formula  symmetry  case  method  remark  result
Li9Sc26Ru18  P4mm  -  MS2  -  density 5.14 g/cm³; states at Fermi level 0.55 per eV per atom
LiSr2Ga7  C222  (001) surface  r2SCAN meta-GGA  -  work function 3.44 eV
SnTe2  I4/mcm  -  r2SCAN+rVV10  -  net moment 0.00 μB/atom
spinel ZnGa2O4  Fd-3m  -  r2SCAN+rVV10  -  energy of formation -2.07 eV/atom
CaB<sub>4</sub>O<sub>6</sub>F<sub>2</sub>  P-1  -  r2SCAN meta-GGA  -  volume 11.8 Å³/atom
Fe<sub>8</sub>MnTa<sub>3</sub>  P3m1  (01-13)-oriented surface  r2SCAN meta-GGA  -  surface energy 2.75 J/m2
Zn3BeS4  R3m  -  r2SCAN+rVV10  -  bulk modulus 85 GPa
Ga<sub>3</sub>Ta<sub>5</sub>  I4/mcm  -  r2SCAN meta-GGA  -  volume 16.6 Å³/atom
Al<sub>3</sub>Ga  Pm-3m  -  r2SCAN meta-GGA  -  energy of formation 0.06 eV/atom
TaLi<sub>5</sub>O<sub>5</sub>  C2/m  titanium replacing tantalum (TiTa)  r2SCAN, against HSE06's band edges  -  defect's donor level, below the conduction-band bottom 4.44 eV; peak of the defect's emission 2.87 eV; defect's classical barrier to capture 1.48 eV
Ru<sub>3</sub>Ba<sub>6</sub>O<sub>12</sub>Cl<sub>2</sub>  P-3m1  (11-20)-oriented surface  r2SCAN meta-GGA  -  surface energy 0.72 J/m2
Mn<sub>2</sub>CaF<sub>6</sub>  P4<sub>2</sub>/mnm  -  r2SCAN+rVV10  -  shear modulus 26 GPa; Young's modulus 70 GPa
Cu6Zn3Sn3Se4S8  Cm  -  HSE06 hybrid DFT  -  energy of formation -0.56 eV/atom
Ni<sub>6</sub>GeSi  P4/mmm  -  r2SCAN meta-GGA  -  shear modulus 105 GPa; Young's modulus 273 GPa
MgLi<sub>2</sub>SiSe<sub>4</sub>  Pmn2<sub>1</sub>  -  r2SCAN+rVV10  -  volume 23.3 Å³/atom
SrCa15Al24O52  R3m  -  HSE06 hybrid DFT  -  calculated band gap 5.37 eV
WNb<sub>2</sub>Ba<sub>4</sub>O<sub>12</sub>  R3m  -  r2SCAN meta-GGA  -  volume 14.3 Å³/atom
Cu<sub>2</sub>GeTeS<sub>2</sub>  Imm2  (101)-oriented surface  r2SCAN+rVV10  may be polar  surface energy 0.52 J/m2
MnP-type PdGe  Pnma  -  r2SCAN meta-GGA  -  net moment 0.00 μB/atom
GaFe<sub>5</sub>  Cmmm  -  r2SCAN meta-GGA  -  shear modulus 60 GPa; Young's modulus 160 GPa
Mo15Se19  R-3c  -  r2SCAN meta-GGA  -  density 6.14 g/cm³; energy above competing phases 49 meV/atom; cohesive energy 4.48 eV/atom; states at Fermi level 0.49 per eV per atom
Zn<sub>2</sub>Si<sub>2</sub>SbAs<sub>3</sub>  C2  (30-1)-oriented surface  r2SCAN+rVV10  -  surface energy 0.87 J/m2
Hf<sub>5</sub>O<sub>2</sub>  C2/c  (22-1)-oriented surface  r2SCAN meta-GGA  -  surface energy 1.95 J/m2
Pt<sub>3</sub>Ba<sub>5</sub>  C2/m  (110)-oriented surface  RPBE  -  adsorption energy of H by RPBE -0.169 eV; adsorption energy of CO by RPBE -0.97 eV; adsorption energy of H less that of CO by RPBE 0.80 eV